Si3≡C• dangling bond near the SiO2/4H-SiC polar-face interfaces, model 4, 0.8 Å into the 4H-SiC from interface 2, the C face, (000-1), of 4H-SiC against SiO2, total charge 0, reaction: C• + H2 → C-H + H | HSE06 hybrid DFT (remark: one path at one site in one model; this method missed its lab check) | ΔETS vs. DB⁰ + H2(g): 1.03 eV | energy of the separated products relative to the separated reactants: 0.14 eV
an N dangling bond (backed by two Al and one Ga) near the interface of Si3N4 on the polar faces of Al0.25Ga0.75N, 0.8 Å into the Al0.25Ga0.75N from interface 2, the N face, (000-1), of Al0.25Ga0.75N against Si3N4, total charge 0, reaction: N• + H2 → N-H + H | r2SCAN meta-GGA (remark: one path at one site in one model; the released atom ends up bonded, not free; the H2 is bound to the site; not checked against measurements) | ΔETS vs. DB⁰ + H2(g): 0.35 eV | energy of the separated products relative to the separated reactants: -0.07 eV
near-interface N dangling bond back-bonded to three Ga atoms in Al2O3/Al0.25Ga0.75N(0001), 1.0 Å into the Al0.25Ga0.75N from interface 2, the N face, (000-1), of Al0.25Ga0.75N against Al2O3, total charge 0, reaction: N• + H2 → N-H + H | HSE06 hybrid DFT (remark: one path at one site in one model; a doubtful saddle; no saddle lies above both ends; not checked against measurements) | ΔETS vs. DB⁰ + H2(g): 0.58 eV
HfO2/SiO2 on a Si(110) substrate, Si dangling bond (backed by three Si, a centre of the Pb family) near the interface, 0.7 Å into the Si from interface 1, the upper (110) face of Si against SiO2, total charge 0, reaction: Si• + H2 → Si-H + H | r2SCAN meta-GGA (remark: one path at one site in one model; a doubtful saddle; no saddle lies above both ends; the same calculation in HSE06 missed its lab check) | ΔETS vs. DB⁰ + H2(g): 1.20 eV